When Ca2PdPtAu2Al4 (space group Amm2, #38) is calculated with DFT (r2SCAN), the density of states within about 0.4 eV of the Fermi level is 0.451 states/eV per atom, the shear modulus (Hill average) is 24.29 GPa, the Young's modulus (Hill average) is 66.94 GPa, the highest zone-centre vibration of the computed cell is 357.4 cm⁻¹, the energy of mixing from CaPtAuAl2 and CaPdAuAl2 in the I4mm structure is -0.806 meV/atom and the Poisson's ratio (Hill average) is 0.378.
When a neutral niobium-on-zirconium antisite defect (NbZr) (4-fold site) in LaZr2NbO8 (space group I-4, #82) (24-atom supercell, referenced to the pure elements) is calculated with SevenNet-0 (machine-learned potential), the defect formation energy is 2.69 eV.
We ran HISS on a (110) film of CaScAu4 (≈10 Å thick, Au → Ag substitution at the outermost Au sites) and found that its density of states within about 0.2 eV of the Fermi level is 0.441 states/eV per atom.
When La3Mo2WN6 (space group C2/m, #12) is calculated with hybrid DFT (HSE06), the volume is 14.2 Å³/atom.
When Lu2Ni2In (space group P4/mbm, #127) is calculated with hybrid DFT (HSE06), the density of states within about 0.4 eV of the Fermi level is 0.435 states/eV per atom.
When the neutral nitrogen self-interstitial (N_i) in ordered Y3Sc0.5Ga0.5N4 (space group P2/m, #10) (32-atom supercell, referenced to the pure elements) is calculated with DFT (r2SCAN), the defect formation energy is 1.73 eV.
We ran hybrid DFT (HSE06) on ZrPdNiSn (space group F-43m, #216) (remark: doubtful: it includes the strain energy of another functional's geometry) and found that its energy of formation is -0.73 eV/atom.
We ran DFT-PBEsol on CdPbO3 (space group R-3) and found that its shear modulus (Hill average) is 37.92 GPa, its Young's modulus (Hill average) is 103.3 GPa, its elastic constant C11 is 217.3 GPa, its elastic constant C12 is 126.6 GPa, its elastic constant C13 is 86.05 GPa and its elastic constant C33 is 139.8 GPa.